Computed values

orthorhombic SnHf<sub>3</sub>O<sub>8</sub> (space group Cmmm) / GLLB-SC / hole mass (harmonic mean over directions) 2.240 m_e
Ge4SSe3 (space group Pm), -0.8% biaxial strain in the (001) plane / rev-vdW-DF2 / longest distance from S to its first shell of neighbours 2.498 Å / strain normal to the (001) plane 0.271 %